Computed values

Q: What does r2SCAN give for a Ta dopant on a Hf site complexed with an Y dopant on a Zr site in ordered Hf0.5Zr0.5O2 (Pc) (ordered alloy, ground-state structure in each charge state) (remark: the supercell may bias an open shell's anisotropy; not checked against measurements)?
A: The lowest eigenvalue of the elastic dipole tensor in charge state -1, with the Fermi level at the VBM (positive for lattice expansion) is 2.6 eV, the elastic dipole P_mid (intermediate eigenvalue, positive for outward expansion of the crystal), charge -1, E_F = VBM is 8.6 eV and the most positive principal value of the elastic dipole tensor for charge state -1, Fermi level pinned at the VBM (positive for an expansive defect) is 10.4 eV.

Q: What does r2SCAN+rVV10 give for a C atom (in CH2O2; bonded to H and 2 O, and to Si of the surface) of reacted HCOOH (inserted into a surface Si-Si bond) on (NH2 + H)/Si(100)-(2×1) (one pair per dimer, all NH2 on one side of the row) (0.85 nm⁻² coverage) (remark: other products may be lower)?
A: The d(C–H) is 1.10 Å, the shortest C–O bond length is 1.39 Å, the longest C–O bond is 1.43 Å, the distance from adsorbate C to the bonded surface Si atom is 1.95 Å and the perpendicular height above the outermost heavy atom of the adsorbate-free substrate is -0.2 Å.

Q: What does optB88-vdW//rev-vdW-DF2 give for HBr(ads) → Br(ads) + H(ads) on NbSi2(10-12) (Si termination) with 6.5 Br nm⁻² preadsorbed (slab cell with a surface area of 1.53 nm²) (remark: not checked against measurements; the surface itself rearranges)?
A: The reaction energy with each species adsorbed separately is -0.64 eV.

Task: estimate the r2SCAN result for InGaZnO4 (R3m) with Sb on 4% of the In sites (4.9×10²⁰ cm⁻³) (crystal with Ga and Zn in separate layers, periodic array of neutral dopants, at the undoped r2SCAN lattice) (remark: not checked against measurements).
Answer: mean linear eigenstrain of the cell 0.092 %, Δc/c upon cell relaxation 0.016 %, lattice strain perpendicular to the c axis upon cell relaxation 0.129 %, linear lattice strain per unit dopant concentration 1.87 Å³ and calculated bandgap shift caused solely by the dopants' lattice strain -0.009 eV

Q: What does r2SCAN+rVV10 give for ZnEt2 adsorbed on Ge(111), with one H on each top Ge atom (non-dissociative adsorption, θ = 0.80 nm⁻²)?
A: The minimum non-bonding separation of adsorbate Zn from surface H is 2.24 Å.

Q: What does r2SCAN give for the 10 O atoms (those within 4 Å of the defect) at an O vacancy holding one H (charge +1; as H on metal; the missing O was bonded to 3 In and 1 Ga; nearest metals Ga at 1.8 Å, In at 2.2 Å, In at 2.5 Å, In at 2.8 Å and In at 3.6 Å) in amorphous InGaZnO_x (In/Ga/Zn molar ratio 10/1/1) (remark: not checked against measurements; a learned potential made the glass; the structure isn't a minimum in HSE06; without the cell's charged background, about 0.2 eV higher per unit of positive charge)?
A: The mean initial-state chemical shift in O 1s binding energy with respect to the same sites in the defect-free host is 0.08 eV.

Q: What does HSE06 (relaxed in HSE06) + transition-state theory with r2SCAN prefactors give for V_O in a-Ga-Zn-O (Ga:Zn = 5:1) (realization no. 5 of the 174-atom cell) (remark: a learned potential made the glass; not checked against measurements; the highest saddle's energy is only estimated; corrected for the glass's own relaxation)?
A: The activation energy of diffusion for the defect in the +2 charge state, 100–400 °C is 1.34 eV and the log10 of the diffusion pre-exponential factor D_0 in cm²/s, charge state +2, 100 to 400 °C is -2.1.

Q: What does HSE06 give for Lu on Hf's site next to Nb on Hf's site in monoclinic HfO2 (P21/c) (charge +1, spin 1/2, about C1 symmetry, nucleus: Hf with 7 O at 2.03 to 2.29 Å, 2.14 Å from the atom with the most spin)?
A: The local spin population from Voronoi analysis is -0.014 electrons, the net s-electron spin within the atom's projector augmented-wave sphere is -0.001 electrons, the site-projected net spin of p character (PAW sphere) is -0.001 electrons and the d-orbital spin population in the atom's PAW sphere is -0.014 electrons.

Task: estimate the binary-encounter-Bethe (BEB) theory on G0W0 levels//ωB97X-D3(BJ) result for gaseous GeO(OH)2 (name: dihydroxooxogermanium) (remark: not checked against measurements).
Answer: electron-impact TICS at 100 eV 8.45 Å², electron-impact TICS at 200 eV 7.12 Å², electron-impact TICS at 500 eV 4.38 Å² and electron-impact TICS at 1000 eV 2.71 Å²

Task: estimate the ωB97X-D3(BJ) result for the entrance-channel complex of the gas-phase Ru(OH)2F3 + H2O → Ru(OH)3F2 + HF protolysis (S = 1/2).
Answer: ΔS with respect to the free reactants at 298 K and 1 bar -135.5 J/(mol K), r(H–O) for the extra bond linking the two reactants 1.53 Å, order of the additional hydrogen-oxygen bond between the two reacting species from Mayer analysis 0.24, net charge of the first reactant fragment from Hirshfeld population analysis -0.12 e and integrated spin density on the atoms of reactant 1 0.99

Q: What does ωB97M-V/SMD//B3LYP-D4 give for water-induced Ge–Ge bond scission in the Ge(GeH3)(OH)2-GeH3 cluster model of germanium in aqueous solution (adduct-free direct route in pure H₂O, 2 explicit waters in addition to the reactants) (remark: this method missed its lab check; in ωB97M-V/SMD it lies below a neighboring minimum, so is no barrier from that side)?
A: The Gibbs energy ΔG of transition state 2 (transfer of hydrogen) relative to the infinitely separated reactants at 25 °C is 125.7 kJ mol⁻¹.

Q: What does rev-vdW-DF2 give for the elementary step CoCl2* → CoCl* + Cl* on CoSi2(111) (Si termination) with N(CH3)2 pre-adsorbed at 3.6 per nm² (slab cell with a surface area of 1.12 nm²) (remark: this method missed its lab check on clean surfaces' barriers; the layer rearranges into a higher form than its reference, and a lower one may exist)?
A: The barrier height from the adsorbed reactant to the transition state is 0.41 eV, the reverse reaction barrier with respect to separately adsorbed products is 1.00 eV, the E_TS relative to the gas-phase reactant is -3.02 eV and the ΔΔE_TS (covered − clean, each vs. gas phase) is 0.30 eV.

Task: estimate the RPBE on r2SCAN geometries result for Sc diffusion by exchange with a vacancy in Ni2Al3 (P-3m1) (from substitutional Sc on the Ni sublattice plus an Ni vacancy, the most stable pair having Sc on an Al site) (remark: the same calculation in r2SCAN missed its lab check; may not be converged with the cell's size; an upper bound).
Answer: Q at fixed vacancy concentration 0.81 eV

Task: estimate the r2SCAN+rVV10 result for a gain peak (mostly the symmetric N-H stretch of weakly hydrogen-bonded NH2 bonded to Ga and Hf) in the infrared difference spectrum (after less before, reacting groups only, field normal to the surface, 20 cm-1 line width) of the step N-H* + HfCl4 → N-HfCl3* + HCl on GaN(10-10), with one NH2 on each top Ga and one H on each top N (1.0 nm² cell) (remark: not checked against measurements; the product may have lower forms).
Answer: IR intensity gained per cell (single-line equivalent at equal height) 1.2 km/mol

Task: estimate the HSE06 result for a Fe dopant on a La site in hexagonal lanthana (μ_tot(q = 0) = 5 μB, μ_tot(q = -1) = 4 μB).
Answer: trap level E_t − E_v (0/1-) 3.10 eV and trap depth E_c − E_t (0/1-) 2.14 eV

Q: What does rev-vdW-DF2 give for the band of the Rh-F stretch of F bonded to Mo and Rh (mixed with the skeletal bend at Mo bonded to five F and three Rh; 2 modes per cell) at the reacting site after the step MoF6 → MoF5* + F* on bare Rh(111) (1.0 nm² cell) (remark: such values missed their lab check in r2SCAN+rVV10; the product may have lower forms)?
A: The intensity-weighted band center in the harmonic approximation is 305 cm^-1.

Q: What does r2SCAN give for a regular near-interface Si-N bond for nitrided SiO2 on polar-face 4H-SiC (0.3 Å into the amorphous SiO2 from interface 1, the Si face, (0001), of 4H-SiC against nitrided SiO2, total charge 0, reaction: Si-N + NH3 → Si-NH2 + H-N) (remark: one path at one site in one model; not checked against measurements)?
A: The energy of the initial state with respect to the neutral site plus free NH3 is 0.11 eV and the ΔE_FS vs. neutral site + NH3(g) is 2.31 eV.

Q: What does HISS give for Ga vacancy (V_Ga) near the heterojunction of pseudomorphic Al0.25Ga0.75N with GaN(0001) (3.6 Å inside GaN from its Ga-polar (0001) interface with Al0.25Ga0.75N (interface 1), bonded to 4 N) (remark: one site in one model; the defect moves or rebonds away from this site; includes a wider rearrangement of the stack; the same calculation in HSE06 missed its lab check)?
A: The spacing of the (q/q−1) and (q+1/q) charge transition levels, U_eff = ε(q/q−1) − ε(q+1/q), at q = +3 is 1.22 eV.

Task: estimate the LAK on r2SCAN geometries result for an O atom (bonded to 1 In and 2 Ga; 2.71 Å from the defect) at an O vacancy (charge +2; the missing O was bonded to 1 In and 2 Ga; nearest metals Ga at 2.6 Å, In at 2.6 Å, Ga at 2.8 Å, Ga at 3.0 Å and Ga at 3.2 Å) in amorphous InGaZnO_x (In/Ga/Zn molar ratio 1/4/1) (remark: such values missed their lab check; a learned potential made the glass).
Answer: ¹⁷O C_Q 5.40 MHz

Task: estimate the HSE06 on r2SCAN geometries result for a Ga atom (bonded to 5 O; 3.31 Å from the defect) at interstitial H (charge +1; as a hydroxyl; nearest metals Ga at 2.4 Å, Ga at 2.5 Å, Ga at 2.5 Å, Zn at 2.6 Å and In at 3.1 Å) in amorphous In-Ga-Zn oxide (In:Ga:Zn = 1:3:2) (remark: such values missed their lab check; a learned potential made the glass).
Answer: ⁷¹Ga QCC (C_Q) 9.7 MHz

Q: What does HSE06 ΔSCF on r2SCAN geometries give for a Ga atom (neighbours O at 1.81, 1.82 and 1.89 Å; H at 1.65 Å; nearest metal In at 3.30 Å; 1.65 Å from the defect) at an O vacancy holding two H (charge 0; as two H on metals; the missing O was bonded to 2 In and 1 Ga; nearest metals Ga at 1.9 Å, In at 2.0 Å, In at 2.1 Å, In at 3.4 Å and In at 3.8 Å) in amorphous In-Ga-O with In:Ga = 2:1 (remark: not checked against measurements; a learned potential made the glass; the structure isn't a minimum in HSE06; includes a lasting rearrangement of the glass)?
A: The Ga 2p XPS binding energy shift vs. the mean over Ga atoms in the defect-free film is -0.18 eV.

Q: What does r2SCAN on HSE06 geometries give for Hf on Al's site next to Li on Al's site in wurtzite AlN (P63mc) (charge 0, spin 1/2, about C1 symmetry, nucleus: N with 4 Al at 1.88 to 1.90 Å, 2.91 Å from the atom with the most spin)?
A: The local spin population from Voronoi analysis is 0.042 electrons.

Q: What does r2SCAN give for an In dangling bond (backed by two P and one O) with added OH near the interface of Al2O3 on In-terminated InP(001) (0.4 Å inside InP from interface 1, the cation-terminated top InP (001) surface capped by Al2O3) (remark: one site in one model; includes a wider rearrangement of the stack; the site was built around H, so may be tight; a lower structure may be missing; the passivant also bonds to other atoms; not checked against measurements)?
A: The E_b (positive = bound) vs. free OH radical, E_F = E_VBM of InP is 3.17 eV and the energy to remove the bound OH as a free radical, with E_F at mid-gap of InP is 3.67 eV.

Task: estimate the HSE06 result for interstitial H near the interface of HfO2 on GaAs(110) (1.7 Å into the amorphous HfO2 from interface 2, the lower (110) face of GaAs against HfO2, bonded to 1 O at charge +1, bonded to 1 Ga + 1 Hf at charge -1) (remark: one site in one model; the H stays a proton, with its electrons on the stack's own atoms).
Answer: total spin moment in charge state 0 1 Bohr magnetons, shortest bond length of the H atom, to O, charge state 0 0.995 Å, IAO atomic charge of H for the defect in charge state 0 0.38 e and largest local magnetic moment by Hirshfeld analysis, on Ga, charge state 0 0.34 Bohr magnetons